1. CHOH adsorbed on Rh(111) precovered with 3.0 PF3 per nm², 1.01 nm² cell: rev-vdW-DF2 (remark: an adsorbed state may be short-lived) nearest surface Rh distance from adsorbate C 2.06 Å, intramolecular C–H bond length of the adsorbed species 1.11 Å, intramolecular C–O bond length of the adsorbed species 1.35 Å, intramolecular O–H bond length of the adsorbed species 0.99 Å